Calculated properties

At the r2SCAN meta-GGA level, Cu substituting for Ag (site 2 of 3) in Ni2AgIn (space group P-6m2) (1 in 9) shows a lattice constant a of 5.053 Å, a lattice constant c of 8.780 Å, a mean distance from the doped site to its 9 nearest neighbours of 2.679 Å and a change in volume per atom of -0.952 %.